Simulation summary

| Formula | Case | Method | Remark | Energy difference ΔE from the initial state, evaluated at s = 0.05 Å [meV per 4-atom cell] | Energy difference ΔE from the initial state, evaluated at s = 0.1 Å [meV per 4-atom cell] | Energy difference ΔE from the initial state, evaluated at s = 0.16 Å [meV per 4-atom cell] | Energy difference ΔE from the initial state, evaluated at s = 0.23 Å [meV per 4-atom cell] | Energy difference ΔE from the initial state, evaluated at s = 0.27 Å [meV per 4-atom cell] | Energy difference ΔE from the initial state, evaluated at s = 0.31 Å [meV per 4-atom cell] |
|---|---|---|---|---|---|---|---|---|---|
| an SnS-type monolayer of PbSnTe2 (Sn and Te above, Pb and Te below) | uniform polarization reversal at fixed lattice, s is the path length over all atoms | r²SCAN+rVV10 | not checked against measurements | 0.7 | 2.1 | 3.0 | 3.2 | 3.1 | 2.8 |